PBEsol predicts that IrPtGeSi (010) (Pmn2$_{1}$) (d$_{slab}$ = 11.0 Å) has a density of electronic states g(E) within roughly 0.2 eV on either side of the Fermi level of 0.535 states/eV per atom. PBE predicts that ZrTa$_{2}$C$_{3}$ (10-10) (P-3m1) (d$_{slab}$ = 11.1 Å) has a density of electronic states g(E) within roughly 0.2 eV on either side of the Fermi level of 0.288 states/eV per atom. PBEsol gives a thin film exposing the (110) face of Zr$_{2}$PtCu (~9 Å thick, outermost Cu replaced by Ag) a density of electronic states g(E) within roughly 0.2 eV on either side of the Fermi level of 0.912 states/eV per atom. PBE predicts that Ni3AgZn4 (Cmmm) has a density of electronic states g(E) within roughly 0.2 eV on either side of the Fermi level of 0.383 states/eV per atom. PBEsol gives pyrite palladium diselenide (010) (d$_{slab}$ = 6.3 Å) a density of electronic states g(E) within roughly 0.2 eV on either side of the Fermi level of 0.261 states/eV per atom. PBEsol gives the (001) facet of platinum digermanide (PtGe$_{2}$) (Pnnm) (d$_{slab}$ = 7.3 Å) (remark: doubtful) a density of electronic states g(E) within roughly 0.2 eV on either side of the Fermi level of 0.482 states/eV per atom. rVV10 predicts that Cu2Sb-type manganese aluminum germanide (100) (P4/nmm) (d$_{slab}$ = 3.8 Å) has a density of electronic states g(E) within roughly 0.2 eV on either side of the Fermi level of 0.852 states/eV per atom, a spin polarisation in the vicinity of the Fermi level of -14.26 % and a largest local magnetic moment (spin contribution) of 2.673 μ_B. PBE gives W$_{5}$Mo$_{2}$ (001) (C2/m) (d$_{slab}$ = 5.3 Å) a density of electronic states g(E) within roughly 0.2 eV on either side of the Fermi level of 1.149 states/eV per atom. PBEsol predicts that a thin film exposing the (0001) face of aluminum (Al) (~12 Å thick, outermost Al replaced by Ni) has a density of electronic states g(E) within roughly 0.2 eV on either side of the Fermi level of 0.612 states/eV per atom. RPBE predicts that CsCl-type AlRu (110) (d$_{slab}$ = 4.2 Å) has a density of electronic states g(E) within roughly 0.2 eV on either side of the Fermi level of 1.525 states/eV per atom. PBEsol predicts that the (100) surface of ScAuGe (P4/nmm) (9.5 Å film) has a density of electronic states g(E) within roughly 0.2 eV on either side of the Fermi level of 0.394 states/eV per atom. PBEsol predicts that LiAg$_{2}$Cd (110) (Fm-3m) (d$_{slab}$ = 9.1 Å) (remark: doubtful) has a density of electronic states g(E) within roughly 0.2 eV on either side of the Fermi level of 0.418 states/eV per atom. PBEsol predicts that TaGa$_{2}$Al (100) (I-4m2) (d$_{slab}$ = 7.6 Å) has a density of electronic states g(E) within roughly 0.2 eV on either side of the Fermi level of 0.494 states/eV per atom. RPBE predicts that ZrCrRu$_{2}$ (110) (P4/mmm) (d$_{slab}$ = 4.5 Å) has a density of electronic states g(E) within roughly 0.2 eV on either side of the Fermi level of 1.220 states/eV per atom, a spin polarisation in the vicinity of the Fermi level of 44.09 % and a largest local magnetic moment (spin contribution) of 2.765 μ_B. LDA gives CoNiGeSi (010) (Pmc2$_{1}$) (d$_{slab}$ = 5.8 Å) a density of electronic states g(E) within roughly 0.2 eV on either side of the Fermi level of 0.506 states/eV per atom. PBEsol predicts that rock-salt titanium carbide (001) (Fm-3m) (d$_{slab}$ = 8.6 Å) has a density of electronic states g(E) within roughly 0.2 eV on either side of the Fermi level of 0.163 states/eV per atom. PBEsol predicts that rutile vanadium dioxide (100) (P4$_{2}$/mnm) (d$_{slab}$ = 9.1 Å) has a density of electronic states g(E) within roughly 0.2 eV on either side of the Fermi level of 0.416 states/eV per atom, a spin polarisation in the vicinity of the Fermi level of 87.57 % and a largest local magnetic moment (spin contribution) of 0.967 μ_B. r²SCAN predicts that CoNi$_{2}$ (P-3m1) has a density of electronic states g(E) within roughly 0.2 eV on either side of the Fermi level of 1.008 states/eV per atom, a mean Fermi velocity ⟨v$_{F}$⟩ of 3.582 10⁵ m/s, a spin polarisation in the vicinity of the Fermi level of -73.05 % and a largest local magnetic moment (spin contribution) of 1.898 μ_B. LDA (VWN) gives CoCu (P-3m1) a density of electronic states g(E) within roughly 0.2 eV on either side of the Fermi level of 0.634 states/eV per atom, a mean Fermi velocity ⟨v$_{F}$⟩ of 4.154 10⁵ m/s, a spin polarisation in the vicinity of the Fermi level of -45.40 % and a largest local magnetic moment (spin contribution) of 1.559 μ_B. PBE predicts that CrAu$_{4}$ (110) (I4/m) (d$_{slab}$ = 9.2 Å) has a density of electronic states g(E) within roughly 0.2 eV on either side of the Fermi level of 0.488 states/eV per atom, a spin polarisation in the vicinity of the Fermi level of 37.76 % and a largest local magnetic moment (spin contribution) of 3.398 μ_B. PBE gives the (11-20) surface of NiCuIn (P3m1) (8.7 Å film) a density of electronic states g(E) within roughly 0.2 eV on either side of the Fermi level of 0.590 states/eV per atom. PBE gives ScVGe$_{2}$Si$_{2}$ (010) (Amm2) (d$_{slab}$ = 5.4 Å) a density of electronic states g(E) within roughly 0.2 eV on either side of the Fermi level of 0.766 states/eV per atom. PBE predicts that W$_{2}$Mo (110) (Cmme) (d$_{slab}$ = 6.4 Å) has a density of electronic states g(E) within roughly 0.2 eV on either side of the Fermi level of 0.981 states/eV per atom. PBE predicts that Pd$_{2}$GeSi (100) (Pmn2$_{1}$) (d$_{slab}$ = 3.4 Å) has a density of electronic states g(E) within roughly 0.2 eV on either side of the Fermi level of 0.427 states/eV per atom. PBE predicts that CrB-type strontium monosilicide (100) (Cmcm) (d$_{slab}$ = 7.2 Å) has a density of electronic states g(E) within roughly 0.2 eV on either side of the Fermi level of 0.766 states/eV per atom. LDA (VWN) gives a 2D sheet of vanadium disulfide (VS$_{2}$) (P-3m1) (2-layer-thick film) a density of electronic states g(E) within roughly 0.2 eV on either side of the Fermi level of 0.689 states/eV per atom. PBEsol gives the (10-11) surface of rhombohedral Bi (R-3m) (15.1 Å film) (remark: doubtful) a density of electronic states g(E) within roughly 0.2 eV on either side of the Fermi level of 0.235 states/eV per atom. WC predicts that the (111) surface of fluorite-type Al2Cu (Fm-3m) (16.5 Å film) has a density of electronic states g(E) within roughly 0.2 eV on either side of the Fermi level of 0.422 states/eV per atom. PBEsol predicts that the (100) surface of GaAl3 (P21/m) (13.3 Å film) has a density of electronic states g(E) within roughly 0.2 eV on either side of the Fermi level of 0.415 states/eV per atom. PBE predicts that V2CN (P4/mmm) has a density of electronic states g(E) within roughly 0.2 eV on either side of the Fermi level of 0.678 states/eV per atom and a mean Fermi velocity ⟨v$_{F}$⟩ of 4.477 10⁵ m/s. LDA predicts that C54 titanium disilicide (001) (Fddd) (d$_{slab}$ = 6.4 Å) has a density of electronic states g(E) within roughly 0.2 eV on either side of the Fermi level of 0.935 states/eV per atom. PBE predicts that a thin film exposing the (001) face of nickel germanide (NiGe) (roughly 9 angstroms thick) (remark: doubtful) has a density of electronic states g(E) within roughly 0.2 eV on either side of the Fermi level of 0.480 states/eV per atom.